Within rev-vdW-DF2, AcOI in P4/nmm is found to have a computed band gap of 3.7 eV. Within a test of r2SCAN+U+rVV10's magnetic order (no splitting calculated), KTiCl3 in C2/m is found to have a mean altermagnetic splitting in HSE06 of 0.000 eV. Mn4CoIrGa2 in Pmn21 was studied in r2SCAN meta-GGA, where its density equals 9.32 g/cm³, its cohesive energy equals 4.12 eV/atom and its states at Fermi level equals 0.32 per eV per atom. BaAl2 in Imma was studied in r2SCAN meta-GGA, where its bulk modulus equals 38 GPa. Na3Mn2O5 in P1 was studied in r2SCAN+U, where its net moment equals 0.7 μB per atom. Within r2SCAN meta-GGA, NiPdF4 in P-421m is found to have an energy of formation of -1.8 eV per atom. half-Heusler MgNiBi was studied in GGA-PBE, where its density equals 7.84 g/cm³, its energy above competing phases equals -36 meV/atom, its cohesive energy equals 3.14 eV/atom and its states at Fermi level equals 0.49 per eV per atom. Within r2SCAN meta-GGA, Ni4Be3H in I-4m2 is found to have a volume of 8 Å³ per atom. Within r2SCAN meta-GGA, Nb2FeCoB2 in Pmc21 (no spin) is found to have a density of 8.19 g/cm³, a cohesive energy of 6.20 eV/atom and a states at Fermi level of 0.79 per eV per atom. CoTaO4 in I41md was studied in r2SCAN+U, where its density equals 7.70 g/cm³. Within r2SCAN+rVV10, FeVO3 in Pnma is found to have a volume of 10 Å³ per atom. orthorhombic Ca2Ge was studied in HSE06 hybrid DFT, where its net moment equals 0.0 μB per atom.